Computed values

Crystal & Symmetry & System & Method & Remark & Magnetic moment per atom [μB/atom] \\
\hline
Co4Al3Si & P4/mmm & - & HSE06 & - & 0.29 \\
tetragonal Ti₂FeIr₂PtAl₂ & P4̄m2 & - & HSEsol & - & 0.10 \\
tetragonal niobium vanadium fluoride (NbVF₆) & I4/mmm & - & WC & - & 0.00 \\
tetragonal Cr-Rh compound CrRh₄ & I4/m & - & PBEsol & - & 0.26 \\
HfCo2In & Fm-3m & - & PBEsol & - & 0.26 \\
rhombohedral francium iron fluoride (FrFeF₆) & R3̄m & keeping the FrRuF₆ lattice & PBEsol & - & 0.38 \\
orthorhombic Ni-Al compound Ni₅Al & Cmmm & uniaxially strained by -3% along [001] & r2SCAN & - & 0.35 \\
tetragonal Ag-Ni compound Ag₂Ni₅ & I4/mmm & - & HSE06 & doubtful: the cell isn't fully relaxed & 0.62 \\
orthorhombic Ru-Co-Al compound RuCoAl & Cmcm & (001) biaxial strain, ε = -0.8% & r2SCAN & - & 0.89 \\
tetragonal gadolinium tin carbide (GdSnC) & P4/nmm & keeping the GdSnO lattice & PBEsol & - & 2.24 \\
cubic manganese rhodium telluride (MnRhTe) & F4̄3m & - & LDA & - & 1.33 \\
Sc2FeRu & P4/mmm & - & WC & - & 0.27 \\
NbMn4Pb & F-43m & - & HSE06 & - & 2.30 \\
monoclinic yttrium molybdenum oxide (YMoO₄) & C2/c & - & HSE03 & - & 0.17 \\
tetragonal Ca₄CoCuAg₂N₂ & I4/mmm & keeping the Sr₄CoCuAg₂N₂ lattice & LDA & - & 0.07 \\
rhombohedral NiO (nickel monoxide) & R3̄m & uniaxially strained by -1% along [11̄00] & PBEsol+SOC & - & 0.00 \\
cubic Zn-Zr-Ir-Ni compound ZnZrIrNi & F4̄3m & keeping the MgZrIrNi lattice & HSE06 & doubtful & 0.25 \\
monoclinic cobalt tin iodide (CoSn₂I₆) & C2/m & keeping the CoPb₂I₆ lattice & r2SCAN+rVV10 & - & 0.33 \\
trigonal MgCrTeO₆ & P312 & - & mBEEF & - & 0.22 \\
tetragonal MnFeNi₄Cu₂N₂ & I4/mmm & - & r2SCAN+rVV10 & not the ground state & 0.72 \\
tetragonal Pt-Co-Zn-Hg compound Pt₈Co₂ZnHg & I4/mmm & - & HSE06 & - & 0.47 \\
corundum-type vanadium trioxide & R3̄c & - & OFR2 & - & 0.80 \\
orthorhombic BaSrCaFeO₅ & Imm2 & at 2 GPa & optB86b-vdW & doubtful & 0.29 \\
rhombohedral VSe₂ (vanadium diselenide) & R3m & - & LDA & - & 0.18 \\
orthorhombic barium manganese oxide (Ba₃Mn₂O₅) & Immm & - & r2SCAN & not the ground state & 0.69 \\
tetragonal MnN (manganese mononitride) & I4/mmm & - & optB88-vdW & - & 0.00 \\
tetragonal K₂Ti₂F₄Br₃Cl & I4mm & - & r2SCAN & - & 0.17 \\
tetragonal Mn-Co-Al compound Mn₂CoAl₃ & P4/mmm & - & LDA & - & 0.78 \\
MnO & P63mc & - & PBEsol & not the ground state & 2.49 \\
tetragonal Mn₄CP & I422 & - & r2SCAN & - & 1.90 \\
cubic Mo-Mn-Al compound MoMn₂Al & Fm3̄m & - & r2SCAN+SOC & doubtful & 1.34 \\
BaLaMnO4 & I4mm & - & optB88-vdW & - & 0.57 \\